Simulation summary

r2SCAN+D3(BJ) predicts that a sheet of Ca2CuO2Br2 (I4/mmm) (3 layers) has a work function of 5.5 eV.